DFT results

Compound & System & Theory & Remark & Shortest Ti–Si bond length [angstrom] & Maximum Ti–Si bond length [angstrom] & Bond length between surface Ti and adsorbate N [angstrom] \\
\hline
clean C54-TiSi2(001) slab & surface Ti atom (bonded to 7 Si, and to N of the adsorbate; 0.2 Å above the adsorbate-free surface's top heavy atom) beside intact adsorbed ZrCp(NMe2)3, θ = 0.64 nm⁻² & r2SCAN+rVV10 & the thin slab distorts; the surface is metastable, as it has a lower form; at best metastable, as a reacted form is lower & 2.60 & 2.92 & 2.21 \\